First-principles data

Within HSE06, a (001)-oriented slab of AuCa4Pt (roughly 11 angstroms thick, using the ordered phase's crystallographic axes) is found to have an E_vac − EF of 2.92 eV.
Within SG4, a sheet of TaMoS2Se2 (space group Pmc21) (4 layers) is found to have a density of states within about 0.2 eV of the Fermi energy of 0.520 states/eV per atom.
Within r2SCAN, a neutral vacant nickel site in Co5NbNiTa (space group P4/mmm, No. 123) (32-atom cell, μi = μi(pure element)) is found to have a formation energy of 2.24 eV.
Within r2SCAN+SOC, a substitutional hafnium impurity at the niobium site in Au3NbZr4 (space group P4/mmm, No. 123) (1 of 4 replaced) is found to have a density of states within about 0.4 eV of the Fermi energy of 0.927 states/eV per atom.
Within EAM (force field), AgAl4CuNi (space group Pm, No. 6) (remark: doubtful: it relaxed to a cell whose proportions differ from the given one's by over 8%) is found to have a polycrystalline shear modulus in the Voigt-Reuss-Hill approximation of 37.65 GPa, a VRH-averaged elastic modulus E of 101.5 GPa, a maximum zone-centre vibrational frequency of the computational cell of 320.0 cm⁻¹, a mixing energy relative to Ag2CuAl4 and Ni2CuAl4 in the R3m structure of 11.68 meV per atom, a ν_VRH of 0.347 and a longitudinal acoustic velocity (polycrystalline average) of 5.548 km/s.
Within HSEsol, a (110)-oriented slab of RuTa5W4 (thickness ≈ 9 Å, Co substituted for the outermost Ru) is found to have a calculated Eg of 0.00 eV.
Within r2SCAN, Ag4CuSc (space group R3m, No. 160) is found to have a density of states within about 0.4 eV of the Fermi energy of 0.512 states/eV per atom.
Zn substituting for Ga in a sheet of HgGaTeI (1 in 9) was studied in r2SCAN, where its lattice constant a equals 4.184 Å, its vertical distance between the top and bottom atoms equals 5.662 Å, its average of the 4 shortest interatomic distances from the doping site equals 2.629 Å and its relative variation of the area per atom equals 1.009 %.